## LaZn2Sn2 [I4/mmm], 119Sn Mössbauer spectrum
r²SCAN results
isomer shift at Sn nuclei (CaSnO₃ or SnO₂ standard): 1.94 mm/s
electric quadrupole splitting at the tin nucleus: -1.09 mm/s
Vzz(Sn): 13.2 ×10²¹ V/m²
asymmetry parameter of the electric field gradient at Sn: 0.00